Simulation summary

crystal, space group, case, theory, remark, result, expt.
Sb₂Te₂S, C2/m, -, HSE06+D3(BJ), -, theoretical bandgap 0.2 eV, -
PNSe, I2₁2₁2₁, -, r²SCAN, -, theoretical bandgap 2.2 eV, -
YbCo₂, I4₁/amd, -, PBEsol+SOC, 4f moments left out, electronic DOS in a window of about ±0.4 eV centered on the Fermi energy 1.239 states/eV per atom; maximum local spin moment 1.324 μB; largest orbital moment magnitude on any atom 0.107 μB, -
TaWSe₃S, Pm, "(001) biaxial strain, ε = +0.75%", r²SCAN, -, electronic DOS in a window of about ±0.2 eV centered on the Fermi energy 0.451 states/eV per atom, -
Y₃AlN, Pm-3m, -, HSE06, doubtful: it includes the strain energy of another functional's geometry, E_f -1.1 eV atom⁻¹, -
ZnSm₂Y, P4mm, using the MgSm₂Y cell parameters, PBEsol, without LO-TO splitting, highest optical phonon frequency at Γ 132 cm⁻¹, -
TaNb₃W₂Mo₂, I4mm, -, r²SCAN, -, volume 17 A^3/atom, -
CaMgTe₂, R-3m, -, PET-OMAD-S (machine-learned potential), -, C44 31.40 GPa; polycrystalline Poisson's ratio ν (Hill average) 0.247; longitudinal sound velocity vl (polycrystalline) 4.233 km s⁻¹; isotropic aggregate VS 2.453 km s⁻¹; Debye temperature ΘD from the average sound velocity 266.0 K, -
Na2YBiTe3Se, Pm, -2% biaxial strain in the (010) plane, PBEsol, -, volume 29 A^3/atom, -
Zr5W, C2/m, -, HSE06, -, E_f 0.1 eV atom⁻¹, -
Sn2V2CGe3, Pmm2, -, PET-OMat-S (machine-learned potential), -, volume 22 A^3/atom, -
Mn₂FeSi, Pmmm, -, PBEsol, doubtful, polycrystalline Poisson's ratio ν (Hill average) 0.271; longitudinal sound velocity vl (polycrystalline) 7.348 km s⁻¹; isotropic aggregate VS 4.117 km s⁻¹; Debye temperature ΘD from the average sound velocity 620.6 K, -
SrZn₂F₆, P-31m, -, HSE06, -, theoretical bandgap 7.1 eV, -
Rb₅AuI₄, I4/mmm, "(001) biaxial strain, ε∥ = +1.5%, ε⊥ = 0", r²SCAN, -, theoretical Eg^dir 3.363 eV, -
TaRhCu2, I4/mmm, -, WC, -, electronic DOS in a window of about ±0.2 eV centered on the Fermi energy 0.612 states/eV per atom; average electron speed at the Fermi level 3.657 10⁵ m/s, -
TiSi (titanium monosilicide), P6₃/mmc, -, MS2, doubtful: it includes the strain energy of another functional's geometry, E_f -0.5 eV atom⁻¹, "TiSi (Pnma): formation enthalpy = -159 kJ/mol, or -0.824 eV/atom"
HgGeF₆, R-3, -, HSE06, -, incompressibility 17 GPa, -
Y₂ScInN₄, Cmmm, "(001) biaxial strain, ε∥ = +2.4%, ε⊥ = 0", PET-OMat-S (machine-learned potential), -, strain energy per atom 17.98 meV per atom; average in-plane stress (tensile positive) 8.410 GPa, -
Sc₂In₃Ga₃N₈, P3m1, -, PET-MAD-S 1.6 (machine-learned potential), without LO-TO splitting, highest optical phonon frequency at Γ 691 cm⁻¹, -
Mg₅HgO₆, P-6m2, -, SevenNet-0 (machine-learned potential), -, incompressibility 116 GPa, -
MoPt₂Ni, P4/mmm, -, EAM (force field), -, incompressibility 188 GPa, -
NaLiSrSiO₄, I-4, "(001) biaxial strain, ε∥ = -3%, ε⊥ = 0", PBEsol, -, lowest ω_opt(Γ) (< 0 if imaginary) 169.3 cm⁻¹; ⟨ε∞⟩ 3.052; directionally averaged long-wavelength refractive index 1.747; double refraction (ne − no) 0.024, -
C₂HgN₂, I-42d, external pressure of 2 GPa, r2SCAN+D3(BJ), -, relative change in volume ΔV/V0 -11.23 %, -
CaCdSi, P4/nmm, -, PET-OMAD-S (machine-learned potential), -, lowest ω_opt(Γ) (< 0 if imaginary) 99.34 cm⁻¹, -